DFT results

| Formula | Symmetry | Case | Theory | Remark | Initial-state Al 2p binding-energy shift from the perfect crystal (mean over 2 atoms 2.3 Å from the defect's centre, the lower in value of 2 sorts there) [eV] | Initial-state Al 2p binding-energy shift from the perfect crystal (one atom 2.3 Å from the defect's centre, the higher in value of 2 sorts there) [eV] | Initial-state Al 2p binding-energy shift from the perfect crystal (mean over 2 atoms 3.4 Å from the defect's centre) [eV] | Initial-state Al 2p binding-energy shift from the perfect crystal (mean over 2 atoms 4.3 Å from the defect's centre) [eV] |
|---|---|---|---|---|---|---|---|---|
| wurtzite AlN | P63mc | C on N's site next to Ca on Al's site, charge 0 | r2SCAN | such values missed their lab check, which had only other elements | -0.08 | 0.04 | -0.15 | -0.28 |